Calculated properties

Within r2SCAN+rVV10, Tl2HgAuCl6 (space group C2/m) is found to have a zz component of the Hg electric-field-gradient tensor in its principal axis system of -51.1 ×10²¹ V/m², a Hg quadrupolar asymmetry parameter ηQ of 0.22, a magnitude of the Hg quadrupole coupling constant of 478 MHz and a highest ν_NQR(Hg) of 241 MHz.
PtTe (space group Cmcm) was studied in DFT-r2SCAN, where its zz component of the Pt electric-field-gradient tensor in its principal axis system equals -17.4 ×10²¹ V/m² and its Pt quadrupolar asymmetry parameter ηQ equals 0.90.